First-principles data

formula	symmetry	method	CIE L*	colour parameter a*	b* value	CIELAB chroma C*
Al2Au2NiPdTi2	P-4m2, no. 115	DFT-r2SCAN	71	2	-6	6
Au8Cu4Y	I4/mmm, no. 139	DFT-r2SCAN	82	7	8	11
BaPt3In2	P6/mmm	DFT-r2SCAN	84	-2	14	14
HfIr4SnZn2	P4/mmm, no. 123	DFT-r2SCAN	76	3	0.00	3
ZrNi2B2	I4/mmm	DFT-r2SCAN	79	2	9	9
GaMgPt4Sc2	P4/mmm, no. 123	DFT-r2SCAN	81	0.00	20	20
Sr3Pd2Au	Cmmm	DFT-r2SCAN	79	-1	7	7
Al5Ga	Cmmm, no. 65	DFT-r2SCAN	96	-1	-1	1
Cu5Mg6Ni	Immm, no. 71	DFT-r2SCAN	90	-4	0.00	4
Ca6Pd5Zn	Immm, no. 71	DFT-r2SCAN	86	0.00	13	13
Ti2NbCu2Zn5	P4/mbm	DFT-r2SCAN	80	1	3	3
Ag2Au3In2	C2/m, no. 12	DFT-r2SCAN	92	-2	4	4